{"formula": "MoSi2", "case": "step along [001] on the (110) surface, C11b structure, unreconstructed, one layer high", "xc": "r2SCAN+rVV10 on rescaled PBEsol geometries", "remark": "this method missed its lab check; not converged with the slab's thickness or the k-mesh", "step energy anisotropy β(this step)/β(step ∥ [1-10])": 2.47}